When a Ga atom (bonded to 4 O at 1.82 to 1.88 Å) (the lower in coupling of 2 such) in amorphous InGaZnO4 of low density (4.75 g/cm³) (defect-free, quenched sample 7) is calculated with DFT (r2SCAN) (remark: such values missed their lab check; a learned potential made the glass), the ⁷¹Ga NMR quadrupolar coupling parameter C_Q is -10.6 MHz and the ηQ is 0.55.
We ran LAK on r2SCAN geometries on a Ga atom (bonded to 5 O; to 4 O without the defect; 2.53 Å from the defect) at an O vacancy holding one H (charge -1; as H on metal; the missing O was bonded to 3 In; nearest metals In at 2.1 Å, In at 2.1 Å, In at 2.2 Å, Ga at 3.3 Å and In at 3.3 Å) in amorphous In-Ga-Zn oxide (In:Ga:Zn = 2:1:2) (remark: such values missed their lab check; a learned potential made the glass; metals trap two of the electrons, and in HSE06 such forms are almost never as stable as charge +1) and found that its ⁷¹Ga NMR quadrupolar coupling parameter C_Q is 15.9 MHz.
When a Ga atom (bonded to 5 O at 1.84 to 1.97 Å) in amorphous Ga2O3 (a-Ga2O3) (defect-free, quenched sample 1) is calculated with DFT (r2SCAN) (remark: such values missed their lab check; a learned potential made the glass), the ⁷¹Ga NMR quadrupolar coupling parameter C_Q is 18.8 MHz and the ηQ is 0.33.
We ran HSE06 on r2SCAN geometries on a Ga atom (bonded to 4 O; 3.98 Å from the defect) at an O vacancy holding one H (charge -1; as H on metal; the missing O was bonded to 1 In and 2 Ga; nearest metals Ga at 1.5 Å, Ga at 1.7 Å, In at 2.7 Å, Zn at 3.1 Å and In at 3.5 Å) in amorphous oxide with a metal composition of In:Ga:Zn = 1:3:2 (remark: such values missed their lab check; a learned potential made the glass; metals trap two of the electrons, and in HSE06 such forms are almost never as stable as charge +1) and found that its ⁷¹Ga NMR quadrupolar coupling parameter C_Q is 9.9 MHz.
We ran r2SCAN with semicore states on a Ga atom (bonded to 4 O at 1.82 to 1.89 Å) in amorphous oxide with a metal composition of In:Ga:Zn = 5:1:6 (defect-free, quenched sample 4) (remark: such values missed their lab check; a learned potential made the glass) and found that its ⁷¹Ga NMR quadrupolar coupling parameter C_Q is 9.6 MHz.